Simulation summary

* Sr6Bi2O11 in P1: r2SCAN meta-GGA mean electron effective mass 0.68 m_e